PbUBr [P4/nmm] was studied in r²SCAN+rVV10, where its density equals 10.06 g/cc, its decomposition energy (negative if stable) equals 204 meV/atom, its energy of cohesion equals 4.17 eV atom⁻¹ and its DOS at EF equals 0.31 per eV per atom.
Within r²SCAN+rVV10, manganese(II) bromide [P-3m1] is found to have a density of 4.49 g/cc and an energy of cohesion of 3.36 eV atom⁻¹. Experimentally, it has a density of 4.385 g/cm³ (CdI2 type, 298 K, pycnometry in toluene) and a cohesive energy of 209.4 kcal/mol (experimental atomization energy per formula unit).